First-principles data

* dried a-SiO₂ substrate with strained Si exposed at the surface and free OH at 1.4 groups/nm², (tert-butyl)phosphine adsorbed, lateral cell area: 1.45 nm²: ωB97M-V//r2SCAN+rVV10 (remark: not checked against measurements; one patch of a glass that a learned potential made; the slab has a lower form) molecular adsorption energy (negative if bound) -1.20 eV
* isolated neutral He–Pt atom pair, collision: head-on, energy: CM frame, electronic state: lowest found: scalar-relativistic ωB97M-V (remark: not checked against measurements) r_min(E = 300 eV) 0.4756 angstrom, r_min(E = 1000 eV) 0.3029 angstrom, r_min(E = 3000 eV) 0.1854 angstrom
* gallium zinc oxide (amorphous, 1 Ga per 5 Zn), O atom (bonded to 4 Zn; 2.94 Å from the defect) at an O vacancy holding one H (charge +1; as H on metal; the missing O was bonded to 4 Zn; nearest metals Zn at 1.7 Å, Zn at 2.1 Å, Zn at 2.7 Å, Zn at 2.7 Å and Ga at 3.2 Å): HSE06 on r2SCAN geometries (remark: such values missed their lab check; a learned potential made the glass) C_Q(¹⁷O) 2.10 MHz
* BH₂OH* dissociation into BH₂* and OH* on Mo(111): r2SCAN+rVV10//rev-vdW-DF2 (remark: the same calculation in rev-vdW-DF2 missed its lab check) forward barrier Ea,fwd, referenced to the adsorbed reactant 0.36 eV, apparent activation barrier, referenced to the gas-phase reactant -1.83 eV
* Pt in place of one Si atom 4.5 Å below the Si-terminated hexagonal MoSi2(10-11) surface: r2SCAN+rVV10 on rescaled rev-vdW-DF2 geometries (remark: the same calculation in rev-vdW-DF2 missed its lab check on pure metals) substitution energy of Pt for Si relative to bulk Pt and bulk Si 1.43 eV
* indium-doped ZrO₂, monoclinic P21/c polymorph, 12.5% cation-site substitution, 3.12% of O sites vacant as compensation, fully relaxed, single Zr₂₈In₄O₆₂ SQS: r2SCAN meta-GGA (remark: not checked against measurements) mean optical dielectric constant 4.71
* gaseous COBr⁺, singlet, cation of: bromooxocarbon: ωB97X-D3(BJ) harmonic vibrational frequency of mode 1 of 4 (ascending order) 452 cm-1, harmonic vibrational frequency of mode 2 of 4 (ascending order) 452 cm-1, harmonic vibrational frequency of mode 3 of 4 (ascending order) 629 cm-1, harmonic vibrational frequency of mode 4 of 4 (ascending order) 2340 cm-1
* β-gallium oxide (space group #12), Al incorporated on the Ga sublattice (Al_{Ga}), charge 0, on the Ga site with 6 O at 1.94 to 2.07 Å, atom: Ga with 6 O at 1.93 to 2.09 Å, 3.0 Å from the defect: r2SCAN meta-GGA QTAIM atomic charge of Ga in the ground state 1.99 e, defect-induced change in the Bader charge on gallium -0.01 e
* gas-phase reaction GeMe4 + HF → GeMe3F + CH4: transition-state theory on PBE0-D3(BJ) (remark: not checked against measurements; the barrier from the reactants' complex may be much higher) log10 of the effective first-order rate constant in s⁻¹ for 100 Pa of coreactant at 200 °C -12.0, log10 of the effective first-order rate constant in s⁻¹ for 100 Pa of coreactant at 300 °C -9.4, log10 of the effective first-order rate constant in s⁻¹ for 100 Pa of coreactant at 400 °C -7.5
* amorphous Si₃N₄ film surface with NH₂ and NH site densities of 4.3 and 4.3 nm⁻², respectively, inhibitor layer of butanoic acid (bound by nPrCOOH + NH2* → C4H7O2* + NH3), lateral cell area: 1.16 nm²: rev-vdW-DF2//r2SCAN+rVV10 (remark: r2SCAN+rVV10 missed its lab check on layers' densities and losses; one patch of a glass that a learned potential made; the slab has a lower form) ΔE_rxn per added molecule, 0 → 0.9 nm⁻² -0.82 eV, ΔE_rxn per added molecule, 0.9 → 1.7 nm⁻² -0.61 eV, ΔE_rxn per added molecule, 1.7 → 2.6 nm⁻² -0.60 eV, ΔE_rxn per added molecule, 2.6 → 3.4 nm⁻² -0.48 eV, ΔE_rxn per added molecule, 3.4 → 4.3 nm⁻² -0.49 eV
* amorphous InGaZnO₄ with a low mass density of 5.24 g cm⁻³, O vacancy holding one H (charge 0; with one electron trapped on metals): LAK on r2SCAN geometries (remark: not checked against measurements; a learned potential made the glass; such forms are almost never the stable ones; some sites may ionize in a larger cell; some sites aren't minima in HSE06) total In, Ga and H hyperfine broadening of the ESR signal (1σ), average of 14 sites 330.8 mT, narrowest overall EPR linewidth (standard deviation) from In, Ga and H hyperfine interactions across 14 sites 47.9 mT, maximum standard deviation of the full EPR spectrum due to In, Ga and H hyperfine coupling among 14 sites 720.1 mT, 1σ spread over 14 sites in the rms width of the full EPR spectrum due to In, Ga and H hyperfine splittings 247.7 mT
* Si0.5Ge0.5(100)-(2×1), with one H on each dimer atom, reaction Ge-H* + BCl3 → Ge-Cl* + BHCl2, 1.22 nm² cell, gas at 10 Pa: transition-state theory on r2SCAN+rVV10 (remark: this method missed its lab check on sticking probabilities; one random arrangement of the alloy) activation energy for reaction out of the adsorbed state from the Arrhenius equation at 250 °C 0.52 eV, log10 of the prefactor of the reaction from the adsorbed state in s⁻¹ at 250 °C 11.7, log10(k/s⁻¹) from the adsorbed state at 250 °C 6.7, log10(k_rev/s⁻¹) at 250 °C 7.3, log10 of the reactive sticking coefficient at 250 °C -6.9